Computed values

r2SCAN run on CoCuAl2 (space group Fm-3m) finished: cell volume per atom = 12 Å³ per atom
PBEsol run on In2TlAl2Sb5 (space group Imm2, #44), at 3 GPa finished: lowest zone-center optical phonon frequency (negative if imaginary) = 12.05 cm⁻¹
LDA run on LiGeP (space group P3m1, #156) finished: lowest zone-center optical phonon frequency (negative if imaginary) = 142.8 cm⁻¹
HSE06 run on CoNiGa2 (space group P4/mmm, #123) finished: total magnetic moment per atom = 0.4 μB per atom
HSE03+SOC run on Ta9Sn2Pb (space group C2/m, #12), -1.2% biaxial strain in the (100) plane finished: cell volume per atom = 19 Å³ per atom
LDA run on ZrNb2C2 (space group Immm, #71) finished: ΔEf = -0.7 eV atom⁻¹
MACE-MPA-0 (machine-learned potential) run on K2SnH6 (space group Fm-3m, #225) finished: ΔEf = 0.0 eV atom⁻¹
OFR2 run on Ti2VPt (space group P4/mmm, #123) finished: DOS near EF (about ±0.2 eV) = 0.896 states/eV per atom, avg. Fermi velocity vF = 3.538 10⁵ m/s
HSE06 run on MgZn3S2Te2 (space group C2, #5), -1.6% uniaxial strain along [100] finished: calculated bandgap = 2.6 eV
HSE06 run on InAuI2 (space group C2/m, #12) finished: calculated bandgap = 1.3 eV
MACE-MPA-0 (machine-learned potential) run on Na2ZrO3 (space group Cmmm, #65) finished: lowest zone-center optical phonon frequency (negative if imaginary) = -138.2 cm⁻¹
MACE-MPA-0 (machine-learned potential) run on NiCu3In2 (space group P-3m1, #164), -1.2% biaxial strain in the (10-10) plane finished: E_strained − E_unstrained = 1.199 meV/atom, half-trace of the in-plane stress tensor (compression negative) = -0.789 GPa